{"compound": "K₂Pd₆Sb", "space_group": "C2/m", "system": "(001) slab", "method": "r²SCAN", "work function [eV]": 3.00}
{"compound": "Mg₃NF₃", "space_group": "Pm3̄m", "method": "HSE06", "calculated band gap [eV]": 5.41}